Calculated properties

Ag₈Al₂PdZn (Cm, no. 8), close pair by PET-OMAD-S (machine-learned potential) → binding energy E_b of the defect pair (negative for attraction) 0.032 eV
Ge₅N₆O₃Re (P1, no. 1), close pair by PBEsol → binding energy E_b of the defect pair (negative for attraction) -1.458 eV
CoGe₆Mg₇O₂₁ (P1, no. 1), far pair by r2SCAN+rVV10 (remark: doubtful: it includes the strain energy of another functional's geometry) → binding energy E_b of the defect pair (negative for attraction) -0.013 eV
Cl₆SbSe₁₁ (Cm, no. 8), far pair by optB88-vdW (remark: doubtful: it includes the strain energy of another functional's geometry) → binding energy E_b of the defect pair (negative for attraction) -0.405 eV
N₈NbO₄Si₇ (P1, no. 1), middle pair by BEEF-vdW (remark: doubtful: it includes the strain energy of another functional's geometry) → binding energy E_b of the defect pair (negative for attraction) -0.366 eV
PS₉Se₂Ta₂W₄ (P1, no. 1), middle pair by HSE06+D3(BJ) (remark: doubtful: it includes the strain energy of another functional's geometry) → binding energy E_b of the defect pair (negative for attraction) -0.031 eV
CrFe₈Ge₃ (P1̄, no. 2), middle pair by MACE-MPA-0 (machine-learned potential) (remark: doubtful: the cell, or its vacuum, may be too small for this result) → binding energy E_b of the defect pair (negative for attraction) -0.045 eV
Ga₈TaTe₇ (P3̄m1, no. 164), far pair by SCAN+rVV10 (remark: doubtful: it includes the strain energy of another functional's geometry) → binding energy E_b of the defect pair (negative for attraction) -3.318 eV